First-principles data

r2SCAN meta-GGA gives the (001) surface of Na3PdIn3O8 in C2/m (remark: may be polar) a surface energy of 1.59 J/m2.
r2SCAN meta-GGA gives hexagonal NiNb$_3$S$_6$ in P6$_3$22 a bulk modulus of 88 GPa.
r2SCAN meta-GGA predicts that NaSrNiH6 in F-43m has a magnetic moment of 0.00 μB/atom.
r2SCAN meta-GGA predicts that MnZn2Ga in P4/mmm has a volume of 14.0 Å³/atom.
r2SCAN+DMFT at 600 K with a fixed double counting, paramagnetic predicts that rhombohedral Nb$_2$VC$_2$ in R$\bar{3}$m (double counting: fixed, bands: r2scan, kelvin: 600) has a paramagnet's gap by DMFT of 0.0 eV, a mass enhancement by DMFT of 1.12, an electronic heat capacity coefficient γ by DMFT, per formula unit of 5.1 mJ/(mol K²), a paramagnet's largest lasting local moment along one axis by DMFT of 0.08 μB and a largest instantaneous local moment along one axis by DMFT of 1.73 μB.
r2SCAN meta-GGA gives orthorhombic PbCu$_2$S$_3$ in Cmc2$_1$ a formation energy of -0.33 eV/atom.
optB86b-vdW gives orthorhombic Cs$_3$Au in Cmcm a volume of 60.3 Å³/atom.
HSE06 hybrid DFT gives monoclinic IrSb$_2$ in P2$_1$/c a theoretical least direct gap of 1.07 eV.
HSE06 hybrid DFT predicts that triclinic NaLiB$_2$N$_2$H$_{10}$ in P$\bar{1}$ has a theoretical band gap of 5.56 eV.
r2SCAN meta-GGA predicts that hexagonal GdHg$_3$ in P6$_3$/mmc has a density of 13.23 g/cm³, an energy above competing phases of -34 meV/atom, a cohesive energy of 1.76 eV/atom and a states at Fermi level of 0.48 per eV per atom.
r2SCAN meta-GGA gives orthorhombic Sr(OH)F in Pmn2$_1$ a formation energy of -2.78 eV/atom.
r2SCAN meta-GGA gives the (11-2) surface of Fe7Ni3 in C2/m a surface energy of 2.30 J/m2.
r2SCAN+rVV10 predicts that RhSbS in P213 has a theoretical band gap of 1.11 eV.
r2SCAN+DMFT at 600 K with a fixed double counting, paramagnetic predicts that cubic HfNi$_5$ in F$\bar{4}$3m (double counting: fixed, bands: r2scan, kelvin: 600) has a paramagnet's gap by DMFT of 0.0 eV, a paramagnet's largest lasting local moment along one axis by DMFT of 0.26 μB and a largest instantaneous local moment along one axis by DMFT of 1.01 μB.
r2SCAN meta-GGA gives monoclinic Hf$_2$Fe$_7$ in C2/m a formation energy of -0.14 eV/atom.
r2SCAN+rVV10 gives trigonal Ho$_2$GeCl$_2$ in P$\bar{3}$m1 (remark: 4f moments left out) a magnetic moment of 0.00 μB/atom.